Computed values

| Crystal | Space group | Theory | Remark | Bulk modulus [GPa] | expt. |
|---|---|---|---|---|---|
| PtCuAl4 intermetallic | R-3m | PBEsol | - | 119 | - |
| In2PSb | P3m1 | PBEsol | - | 51 | - |
| TiMo6 intermetallic | C2/m | PET-OMat-S (machine-learned potential) | - | 227 | - |
| ordered Ge1.5SnSi0.5N4 | Pm | PET-OMat-S (machine-learned potential) | - | 152 | - |
| ordered Cd0.75Zn0.25Se | Cm | PET-OMAD-S+D3(BJ) (machine-learned potential) | - | 58 | - |
| Co2PtNiAl4 | P4/mmm | PBEsol | - | 191 | - |
| ferroelectric lithium niobate | R3c | PBEsol | - | 116 | bulk modulus = 115.4 GPa (single crystal, 298 K, constant E, Reuss value from measured single-crystal elastic constants) |
| CHfN2Zr2 | P-3m1 | PET-OMat-S (machine-learned potential) | - | 229 | - |
| SnGe2CSi8 | Cm | PET-OMat-S (machine-learned potential) | - | 82 | - |
| Li4H4SeSO10 | P1 | MACE-MPA-0 (machine-learned potential) | - | 32 | - |
| ordered BiSbSe1.5S1.5 | Cm | PET-MAD-S 1.6+D3(BJ) (machine-learned potential) | - | 38 | - |
| AlB2-type YB2 | P6/mmm | r2SCAN | - | 167 | - |
| Mg5Ag2Zn5 | Pm | PET-OMAD-S (machine-learned potential) | - | 56 | - |
| CLi2Sr2Te | Pmn21 | MACE-MPA-0 (machine-learned potential) | doubtful: it relaxed to a cell whose proportions differ from the given one's by over 8% | 30 | - |
| MgS3Te3Zn5 | P31m | PBEsol | - | 56 | - |
| CoPd2Ni2 | I4mm | PET-OMat-S (machine-learned potential) | - | 176 | - |